Simulation summary

Task: estimate the PET-MAD-S 1.6+D3(BJ) (machine-learned potential) result for GaAlAsSb (No. 26) (biaxially strained by -0.5% in the (100) plane).
Answer: atomic volume 25.4 Å3/atom

Q: What does Stillinger-Weber (force field) give for Cd₃HgTe₄ (No. 156)?
A: The atomic volume is 33.9 Å3/atom.

Task: estimate the HSE result for Ta₂Ge (No. 140).
Answer: atomic volume 16.7 Å3/atom

Task: estimate the GGA-PBEsol result for Ba₄Ag₃AuSb₄ (No. 5).
Answer: atomic volume 30.5 Å3/atom

Q: What does LDA give for CdRhPdZn (No. 216)?
A: The atomic volume is 14.4 Å3/atom.

Q: What does GGA-PBEsol give for CSi₃Ge₄ (No. 160)?
A: The atomic volume is 19.0 Å3/atom.

Q: What does r²SCAN give for In₅Sb₃Se₃ (No. 25)?
A: The atomic volume is 34.3 Å3/atom.

Task: estimate the PET-OMat-S (machine-learned potential) result for Mg₂SbN (No. 166).
Answer: atomic volume 17.1 Å3/atom